## trigonal Ga2TeSe in P3m1, two-dimensional (2D) nanosheet, 4 layers thick
PBE+D4 results
electron affinity: 4.06 eV

## cubic Sr6N2BiSb in Fm-3m
PBE results
density: 5.115 g/cm³
mean distance to the nearest neighbour: 2.835 Å
lattice constant a: 10.47 Å
mean distance from Sb to its 12 nearest neighbours: 3.703 Å
mean distance from Bi to its 12 nearest neighbours: 3.703 Å

## rhombohedral AlGa2InSe6 in R3, neutral Ga interstitial, 30 atoms per supercell, pure elements as reference
PBE+D3 results
remark: doubtful: it includes the strain energy of another functional's geometry
defect formation energy: -0.29 eV

## rhombohedral Sb, neutral H interstitial defect, 32 atoms/cell
PBE results
remark: doubtful
density of states within about 0.4 eV of the Fermi level: 0.252 states/eV per atom

## NbWMo2S8 in P1
r²SCAN+D3(BJ) results
remark: doubtful
density of states within about 0.4 eV of the Fermi level: 0.218 states/eV per atom

## monoclinic KSbSe2 in P2/c, (0 0 1)-oriented surface, 18.8 Å thick film
rev-vdW-DF2 results
electron affinity: 3.87 eV

## trigonal NbSSe in P3m1, neutral S vacancy defect (site 2 of 4), 36 atoms/cell
PBE+D3(BJ) results
mean outward shift of the defect site's first shell of neighbours: 0.221 Å
largest shift of a host atom: 0.449 Å

## Sn2Ge7Si7 in C2, neutral Ge vacancy (site 4 of 4), 32-atom cell, from the pure elements
PBEsol results
remark: doubtful
defect formation energy: 2.01 eV

## marcasite-type OsP2, (0 1 0)-oriented surface, 11.8 Å thick film
PBE results
remark: doubtful: it includes the strain energy of another functional's geometry
surface energy: 1.88 J/m²

## Pd, slab cut parallel to the (001) plane, roughly 10 Å in thickness, outermost Pd sites occupied by Pt
LDA results
density of states within about 0.2 eV of the Fermi level: 2.164 states/eV per atom

## orthorhombic IrRhO4 in Cmmm, (1 0 0)-oriented surface, 6.4 Å thick film
r2SCAN results
density of states within about 0.2 eV of the Fermi level: 0.806 states/eV per atom

## tetragonal Cu3Li in I4/mmm, (1 0 0)-oriented surface, 5.5 Å thick film
PBE results
mean distance to the nearest neighbour: 2.490 Å
distance between the film's outermost nuclei: 4.108 Å
shortest distance between two atoms: 2.396 Å